Computed values

Within DFT-r2SCAN, amorphous 68.1In2O3-31.9ZnO (mol%) (remark: a learned potential made the glass) is found to have a static relative permittivity of 15.8.
amorphous In51Ga31Sn18 oxide was studied in DFT-r2SCAN (remark: a learned potential made the glass), where its static relative permittivity equals 16.7.